First-principles data

Q: What does r²SCAN+U give for Ba2MnO3 (C2/c, #15)?
A: The maximum local moment m_max is 3.85 Bohr magnetons, the magnetic polarization J is 0.00 T and the energetic preference for ferromagnetism over the lowest-lying alternative ordering is -91 meV per magnetic atom.

Task: estimate the G₀W₀@r²SCAN result for Th3GeO8 (P4/nbm, #125) (start: r²SCAN, carriers: holes).
Answer: m_h* (G0W0, lightest direction) 5.34 mₑ, assured DOS mass m_d* for holes from G₀W₀ 5.22 mₑ, hole Fermi-surface complexity factor from one-shot GW 0.8 and assured hole complexity factor (G0W0) 0.8

Task: estimate the phonons alone in PBEsol, at 300 K result for ScCoB4 (Pbam, #55).
Answer: electron mean free path at 300 K 6.2 nm

Task: estimate the r2SCAN result for a (10-14) slab of Sc3InO6 (R3, #146).
Answer: specific surface energy 1.61 J/m^2